## AlPTeSe$_3$ [P1]
DFT (PBEsol) results
mean atomic volume: 27 A^3/atom

## BiSbTe3 [P2/m], at 1 GPa
rVV10 results
mean atomic volume: 34 A^3/atom